First-principles data

We ran WC on monoclinic Ti2GeO6 [C2, #5] (remark: doubtful: it includes the strain energy of another functional's geometry) and found that its energy relative to the composition-weighted average of GeO2 and TiO2 in their P3121 forms is 3.509 meV/atom.